First-principles data

Q: What does r²SCAN shifted to the HSE06 gap give for Zr₂ON₂ [P1]?
A: The long-wavelength index of refraction is 2.57, the ion-clamped dielectric constant is 6.62, the index of refraction n for 589 nm light is 2.70, the static electronic birefringence is 0.036, the birefringence Δn at 589 nm is 0.041 and the Abbe number (νd) is 15.

Task: estimate the r2SCAN result for VMoNi4 [C2/m].
Answer: Mo quadrupolar coupling constant CQ (absolute value) 2.58 MHz and maximum molybdenum nuclear quadrupole resonance (NQR) frequency 0.707 MHz

Task: estimate the r2SCAN result for hexagonal perovskite Ba₅Ta₄O₁₅.
Answer: elastic constant C11 252 GPa, elastic constant C12 83.6 GPa, elastic constant C13 73.0 GPa, elastic constant C33 194 GPa, elastic constant C44 55.0 GPa and elastic constant C14 16.3 GPa

Task: estimate the r2SCAN result for intermetallic LiCu₆Al₆ [Immm].
Answer: average QTAIM atomic volume of Li 3.8 Å^3, average QTAIM atomic volume of Cu 17.9 Å^3 and average QTAIM atomic volume of Al 11.3 Å^3

Task: estimate the r2SCAN result for the yttrium nickel silicide Y₃Ni₇Si₂ [R-3m].
Answer: formation enthalpy -0.56 eV atom⁻¹

Q: What does r2SCAN give for Ra2ScPaO6 [Fm-3m]?
A: The electron density-of-states effective mass is 33 m₀, the effective density of states in the conduction band at 300 K is 4.8e+21 cm^-3, the energy distance from the lowest conduction band to the next is 0.43 eV, the hole mass is 1.5 m₀, the hole DOS mass mdh is 11 m₀ and the hole effective density of states (Nv) at 300 K is 9.5e+20 cm^-3.

Q: What does r²SCAN+rVV10 give for terbium tritelluride (TbTe₃) [Cmcm]?
A: The average QTAIM charge of Tb is 1.72 e and the average QTAIM charge of Te is -0.57 e.

Task: estimate the r2SCAN result for the 119Sn Mössbauer spectrum of Ba2Sr3Ga5Sn [P-6m2].
Answer: Sn Mössbauer shift δ (w.r.t. CaSnO₃ or SnO₂) 1.85 mm/s, Sn quadrupole splitting -0.34 mm/s, EFG tensor eigenvalue Vzz for Sn 4.09 ×10²¹ V/m² and quadrupole asymmetry parameter for tin 0.00

Task: estimate the r²SCAN+rVV10 result for C₁₆H₆O₈Pb₂ [C2/m].
Answer: hole DOS mass mdh 3.7 m₀, hole effective density of states (Nv) at 300 K 1.8e+20 cm^-3 and energy offset between the first and second valence bands 0.48 eV

Q: What does r²SCAN+rVV10 give for C₂₂H₂₈N₆O₈Zn [P-1]?
A: The bulk modulus B0 is 24 GPa.

Task: estimate the r²SCAN+rVV10 result for the radium iron selenide RaFe₂Se₄ [I4/m].
Answer: cell volume per atom 25.9 Å^3/atom

Q: What does r²SCAN+rVV10 give for C14H26N2O10 [P1]?
A: The average QTAIM atomic volume of C is 7.0 Å^3, the average QTAIM atomic volume of H is 4.9 Å^3, the average QTAIM atomic volume of O is 16.9 Å^3 and the average QTAIM atomic volume of N is 8.4 Å^3.

Q: What does r2SCAN give for intermetallic Y₂CoIrAl₄ [Amm2]?
A: The shear modulus of elasticity is 51.1 GPa, the Young modulus is 131 GPa, the Poisson's coefficient ν is 0.28, the calculated density is 6.06 g/cc, the inverse volume compressibility is 96.9 GPa and the universal anisotropy is 0.77.

Task: estimate the r2SCAN result for intermetallic SrAgAuGa₂ [Imm2].
Answer: average QTAIM atomic volume of Sr 19.3 Å^3, average QTAIM atomic volume of Ag 21.9 Å^3, average QTAIM atomic volume of Au 28.1 Å^3 and average QTAIM atomic volume of Ga 19.9 Å^3

Task: estimate the r2SCAN result for SrRh₂GeSi [P4/nmm].
Answer: cell volume per atom 18.1 Å^3/atom

Task: estimate the r2SCAN result for ScMoB4 [Immm].
Answer: elastic constant C11 618 GPa, elastic constant C12 68.4 GPa, elastic constant C13 133 GPa, elastic constant C22 639 GPa, elastic constant C23 130 GPa and elastic constant C33 411 GPa

Q: What does r2SCAN give for intermetallic YPt₆Ga [P4/mmm]?
A: The interband ε2 at 3 eV is 17 and the interband ε2 at 5 eV is 8.7.

Task: estimate the r²SCAN+U result for columbite-type iron(II) tantalate.
Answer: first-neighbor distance r(Ta–O) 1.82 angstrom and first-neighbor distance r(Fe–O) 2.06 angstrom

Task: estimate the r2SCAN result for intermetallic Sc₈HfZr₂ [C2/m].
Answer: total magnetic moment per atom 0.00 μ_B/atom

Q: What does r2SCAN give for the rubidium strontium ruthenium oxide RbSrRu₂O₈ [C2/m]?
A: The product of resistivity and electron mean free path along the least favourable axis is 175 ×10⁻¹⁶ Ω m² and the spin polarization of the current is 100 %.

Task: estimate the r2SCAN result for the yttrium scandium aluminum carbide Y₂ScAlC [P4/mmm].
Answer: CIELAB lightness L* 75, a* (CIELAB colour) 2, yellowness (b*) -5 and chroma C* 5

Task: estimate the r²SCAN+U shifted to the HSE06 gap result for the copper mercury nickel fluoride CuHg₂NiF₈ [P-1].
Answer: long-wavelength index of refraction 1.70, ion-clamped dielectric constant 2.89, index of refraction n for 589 nm light 1.73, static electronic birefringence 0.082, birefringence Δn at 589 nm 0.096 and Abbe number (νd) 26

Q: What does r2SCAN give for intermetallic Y₂RhAg [P4/mmm] (remark: metallic, and in good metals electrons carry most of the heat)?
A: The bulk/shear modulus ratio is 3.08, the longitudinal elastic wave velocity (vl) is 4.14 km s⁻¹, the transverse sound velocity is 1.97 km s⁻¹, the average sound velocity is 2.22 km s⁻¹, the Debye temperature θD is 236 K and the minimum phonon thermal conductivity is 0.57 W/(m K).

Q: What does r2SCAN give for rhodium monotelluride (RhTe) [P6₃/mmc]?
A: The shear modulus of elasticity is 38.1 GPa, the Young modulus is 104 GPa, the Poisson's coefficient ν is 0.37, the calculated density is 9.58 g/cc, the inverse volume compressibility is 135 GPa and the universal anisotropy is 0.13.